crystal & case & functional & remark & only stable charge [e] \\
\hline
ZnO & tin-lithium pair (Sn_Zn–Li_Zn) & DFT-HSE06 & shallow levels aren't counted & 1 \\
Ge & tin-tin pair (Sn_Ge–Sn_Ge) & DFT-HSE06 & shallow levels aren't counted & 0 \\